We ran PBEsol+D3(BJ) on AuIn (P-1) and found that its mean density of states in a window of roughly ±0.2 eV centred on E_F is 0.248 states/eV per atom and its Fermi velocity averaged over the Fermi surface is 11.68 10⁵ m/s. We ran r²SCAN-L on TiAg3 (P63/mmc) ((0001) in-plane biaxial strain of -2%) and found that its mean density of states in a window of roughly ±0.2 eV centred on E_F is 0.866 states/eV per atom, its spin polarization near the Fermi level is 39.96 % and its largest on-site spin moment is 1.039 μB. We ran AM05 on BaCdCu2P2 (P-3m1) and found that its mean density of states in a window of roughly ±0.2 eV centred on E_F is 0.157 states/eV per atom. When Rh4SiP (R-3m) is calculated with r²SCAN+SOC, the mean density of states in a window of roughly ±0.2 eV centred on E_F is 0.455 states/eV per atom. We ran r2SCAN on MgAl8 (I4/mmm) (remark: doubtful) and found that its mean density of states in a window of roughly ±0.2 eV centred on E_F is 0.337 states/eV per atom. We ran HSE06 on Ga2BNSb2 (Imm2) and found that its mean density of states in a window of roughly ±0.2 eV centred on E_F is 0.323 states/eV per atom. We ran HLE17 on CrB-type zirconium monosilicide and found that its mean density of states in a window of roughly ±0.2 eV centred on E_F is 0.306 states/eV per atom. We ran HSE06+D3(BJ) on ordered Zr1.5Ti1.5Te2 (Amm2) (-1% uniaxial strain parallel to [100]) (remark: doubtful) and found that its mean density of states in a window of roughly ±0.2 eV centred on E_F is 0.304 states/eV per atom. We ran LDA on LaPdCuZn (R3m) (-3.6% biaxial strain in the (11-20) plane, other dimensions held) and found that its mean density of states in a window of roughly ±0.2 eV centred on E_F is 0.570 states/eV per atom and its Fermi velocity averaged over the Fermi surface is 4.954 10⁵ m/s. We ran LDA on Ta2Ge (I4/mmm) and found that its mean density of states in a window of roughly ±0.2 eV centred on E_F is 0.502 states/eV per atom and its Fermi velocity averaged over the Fermi surface is 5.269 10⁵ m/s. We ran LDA on V2H (divanadium hydride) (C222) (lattice parameters set to Ta2H values) and found that its mean density of states in a window of roughly ±0.2 eV centred on E_F is 0.880 states/eV per atom and its Fermi velocity averaged over the Fermi surface is 2.491 10⁵ m/s. When HfNb2WN4 (Pmm2) is calculated with PBEsol, the mean density of states in a window of roughly ±0.2 eV centred on E_F is 0.221 states/eV per atom, the G_Hill is 203.1 GPa, the isotropic Young's modulus in the Voigt–Reuss–Hill (VRH) scheme is 507.0 GPa, the Voigt-Reuss-Hill Poisson ratio ν_VRH is 0.248, the v_L (polycrystal) is 7.130 km s⁻¹ and the polycrystalline transverse sound velocity is 4.127 km s⁻¹. We ran r²SCAN+rVV10 on HfZrSe2Te2 (C2/m) ((100) in-plane biaxial strain of -2.4%, no out-of-plane cell relaxation) and found that its mean density of states in a window of roughly ±0.2 eV centred on E_F is 0.141 states/eV per atom, its elastic strain energy is 11.88 meV per atom and its average of the two in-plane principal stresses (tension taken as positive) is -2.854 GPa. We ran r2SCAN on HfNb2MoO6 (R3) (lattice parameters set to HfV2MoO6 values) (remark: doubtful: the cells may be in different spin or electronic states, so their differences needn't come from the stated change) and found that its mean density of states in a window of roughly ±0.2 eV centred on E_F is 0.520 states/eV per atom. We ran WC on LiZrSe2 (P-3m1) (-1.5% uniaxial strain parallel to [0001]) and found that its mean density of states in a window of roughly ±0.2 eV centred on E_F is 0.420 states/eV per atom and its Fermi velocity averaged over the Fermi surface is 5.039 10⁵ m/s. We ran LDA on WPt5 (P-62m) (under 4.5 GPa pressure) and found that its mean density of states in a window of roughly ±0.2 eV centred on E_F is 1.039 states/eV per atom.